First-principles data

- CuAu-type LiBi, (101) top surface, current along [010], single crystal with fully diffuse surfaces: r2SCAN + a Boltzmann size-effect model (remark: not checked against measurements; its bulk resistivity comes from a calculation that missed its lab check) square-wire resistivity at 295 K (5 nm wide) 16.1 μΩ cm, square-wire resistivity at 295 K (10 nm wide) 13.0 μΩ cm, square-wire resistivity at 295 K (20 nm wide) 11.4 μΩ cm
- AuAl (space group P21/m), averaged over orientations, single crystal with fully diffuse surfaces: RPBE + a Boltzmann size-effect model (remark: not checked against measurements; its bulk resistivity comes from a calculation that missed its lab check) square-wire resistivity at 295 K (5 nm wide) 44.7 μΩ cm, square-wire resistivity at 295 K (10 nm wide) 29.0 μΩ cm, square-wire resistivity at 295 K (20 nm wide) 21.1 μΩ cm, square-wire resistivity at 295 K (50 nm wide) 16.5 μΩ cm
- half-Heusler MgNiBi (space group F4̄3m, No. 216), averaged over orientations, single crystal with fully diffuse surfaces: r2SCAN + a Boltzmann size-effect model (remark: not checked against measurements; its bulk resistivity comes from a calculation that missed its lab check) square-wire resistivity at 295 K (5 nm wide) 31.8 μΩ cm, square-wire resistivity at 295 K (10 nm wide) 20.7 μΩ cm, square-wire resistivity at 295 K (20 nm wide) 15.1 μΩ cm, square-wire resistivity at 295 K (50 nm wide) 11.9 μΩ cm
- CrB-type yttrium monosilicide, (010) top surface, current in that plane and perpendicular to [001], single crystal with fully diffuse surfaces: r2SCAN + a Boltzmann size-effect model (remark: not checked against measurements; its bulk resistivity comes from a calculation that missed its lab check) square-wire resistivity at 295 K (5 nm wide) 223 μΩ cm, square-wire resistivity at 295 K (10 nm wide) 146 μΩ cm, square-wire resistivity at 295 K (20 nm wide) 108 μΩ cm
- NbRh3 (space group P63/mmc), averaged over orientations, single crystal with fully diffuse surfaces: RPBE + a Boltzmann size-effect model (remark: not checked against measurements; its bulk resistivity comes from a calculation that missed its lab check) square-wire resistivity at 295 K (5 nm wide) 31.9 μΩ cm, square-wire resistivity at 295 K (10 nm wide) 22.0 μΩ cm, square-wire resistivity at 295 K (20 nm wide) 16.9 μΩ cm, square-wire resistivity at 295 K (50 nm wide) 13.9 μΩ cm
- B20 rhodium silicide, (001) top surface, current in that plane and perpendicular to [100], single crystal with fully diffuse surfaces: r2SCAN + a Boltzmann size-effect model (remark: not checked against measurements; its bulk resistivity comes from a calculation that missed its lab check; leaves out conduction by topological surface states) square-wire resistivity at 295 K (5 nm wide) 218 μΩ cm, square-wire resistivity at 295 K (10 nm wide) 148 μΩ cm, square-wire resistivity at 295 K (20 nm wide) 108 μΩ cm
- intermetallic LaPt (space group Cmcm, No. 63), (100) top surface, current in that plane and perpendicular to [001], single crystal with fully diffuse surfaces: r2SCAN + a Boltzmann size-effect model (remark: not checked against measurements; its bulk resistivity comes from a calculation that missed its lab check) square-wire resistivity at 295 K (5 nm wide) 59.7 μΩ cm, square-wire resistivity at 295 K (10 nm wide) 41.5 μΩ cm, square-wire resistivity at 295 K (20 nm wide) 32.7 μΩ cm
- YCo2B2 (space group I4/mmm), (110) top surface, current along [1-10], single crystal with fully diffuse surfaces: r2SCAN + a Boltzmann size-effect model (remark: not checked against measurements; its bulk resistivity comes from a calculation that missed its lab check) square-wire resistivity at 295 K (5 nm wide) 56.5 μΩ cm, square-wire resistivity at 295 K (10 nm wide) 35.4 μΩ cm, square-wire resistivity at 295 K (20 nm wide) 24.6 μΩ cm
- Mg (magnesium metal) (space group I4/mmm, No. 139), (100) top surface, current in that plane and perpendicular to [001], single crystal with fully diffuse surfaces: r2SCAN + a Boltzmann size-effect model (remark: not checked against measurements; in this method it relaxed into a higher symmetry; the lattice has imaginary phonons at 295 K in one or more functionals) square-wire resistivity at 295 K (5 nm wide) 18.9 μΩ cm, square-wire resistivity at 295 K (10 nm wide) 11.1 μΩ cm, square-wire resistivity at 295 K (20 nm wide) 7.15 μΩ cm
- hafnium cobalt silicide (HfCo₂Si₂) (space group I4/mmm, No. 139), (001) top surface, current in that plane and perpendicular to [100], single crystal with fully diffuse surfaces: r2SCAN + a Boltzmann size-effect model (remark: not checked against measurements; its bulk resistivity comes from a calculation that missed its lab check) square-wire resistivity at 295 K (5 nm wide) 54.6 μΩ cm, square-wire resistivity at 295 K (10 nm wide) 36.7 μΩ cm, square-wire resistivity at 295 K (20 nm wide) 27.1 μΩ cm
- yttrium nickel silicide (YNi₄Si) (space group Cmmm, No. 65), (101) top surface, current in that plane and perpendicular to [10-1], single crystal with fully diffuse surfaces, with the a axis shorter than b: r2SCAN + a Boltzmann size-effect model (remark: not checked against measurements; its bulk resistivity comes from a calculation that missed its lab check) square-wire resistivity at 295 K (5 nm wide) 29.4 μΩ cm, square-wire resistivity at 295 K (10 nm wide) 20.4 μΩ cm, square-wire resistivity at 295 K (20 nm wide) 15.9 μΩ cm
- intermetallic Cu₃Al (space group Pmmn, No. 59), averaged over orientations, single crystal with fully diffuse surfaces, with the a axis shorter than b: PBEsol + a Boltzmann size-effect model (remark: not checked against measurements; its bulk resistivity comes from a calculation that missed its lab check) square-wire resistivity at 295 K (5 nm wide) 19.7 μΩ cm, square-wire resistivity at 295 K (10 nm wide) 12.3 μΩ cm, square-wire resistivity at 295 K (20 nm wide) 8.39 μΩ cm, square-wire resistivity at 295 K (50 nm wide) 6.03 μΩ cm
- RuSb (space group Pnma), (111) top surface, current in that plane and perpendicular to [1-10], single crystal with fully diffuse surfaces: r2SCAN + a Boltzmann size-effect model (remark: not checked against measurements; its bulk resistivity comes from a calculation that missed its lab check) square-wire resistivity at 295 K (5 nm wide) 96.8 μΩ cm, square-wire resistivity at 295 K (10 nm wide) 81.9 μΩ cm, square-wire resistivity at 295 K (20 nm wide) 74.8 μΩ cm
- intermetallic Li₂AuIn (space group F4̄3m, No. 216), (110) top surface, current along [1-10], single crystal with fully diffuse surfaces: r2SCAN + a Boltzmann size-effect model (remark: not checked against measurements; its bulk resistivity comes from a calculation that missed its lab check) square-wire resistivity at 295 K (5 nm wide) 28.8 μΩ cm, square-wire resistivity at 295 K (10 nm wide) 18.5 μΩ cm, square-wire resistivity at 295 K (20 nm wide) 13.4 μΩ cm
- alpha-titanium (space group P6₃/mmc, No. 194), (0001) top surface, current in that plane and perpendicular to [11-20], single crystal with fully diffuse surfaces: PBEsol + a Boltzmann size-effect model (remark: not checked against measurements; the lattice has imaginary phonons at 295 K in one or more functionals) square-wire resistivity at 295 K (5 nm wide) 74.0 μΩ cm, square-wire resistivity at 295 K (10 nm wide) 60.8 μΩ cm, square-wire resistivity at 295 K (20 nm wide) 54.6 μΩ cm
- MoPt2 (space group Immm), (101) top surface, current in that plane and perpendicular to [010], single crystal with fully diffuse surfaces: PBEsol + a Boltzmann size-effect model (remark: not checked against measurements; its bulk resistivity comes from a calculation that missed its lab check; the lattice has imaginary phonons at 295 K in one or more functionals) square-wire resistivity at 295 K (5 nm wide) 57.2 μΩ cm, square-wire resistivity at 295 K (10 nm wide) 39.9 μΩ cm, square-wire resistivity at 295 K (20 nm wide) 31.3 μΩ cm